First-principles data

Task: estimate the r²SCAN+rVV10 result for a surface Hf atom (bonded to 6 O, and to I of the adsorbate; 3.3 Å below the adsorbate-free surface's top heavy atom) beside intact adsorbed EtI on amorphous HfO2 surface at a coverage of 6.7 OH per nm² (coverage 0.84 per nm²) (remark: one small patch, and a learned potential made the glass).
Answer: minimum Hf–O bond length 1.97 Å, largest bond length d(Hf–O) 2.26 Å and interatomic distance of the Hf-I bond (substrate to adsorbate) 3.52 Å